First-principles data

hydroxylated (101) face of α-cristobalite SiO$_{2}$ with 4.9 OH nm⁻² present as single silanols, band of the antisymmetric Si-C stretch of CH3 bonded to Si (mixed with the rock of CH3 bonded to Si; skeletal bend at Si bonded to two C, N and O; one mode per cell) at the reacting site after the step O-H* + SiMe3(NEt2) → O-SiMe2(NEt2)* + CH4, slab model with a cell area of 1.6 nm² by r2SCAN+rVV10 (remark: the product may have lower forms) => mean bond length ⟨r⟩ of the stretching bonds 1.854 Å, Cartesian interatomic force constant along the bond 15.6 eV/Å², contrib. of named motion to band 52 %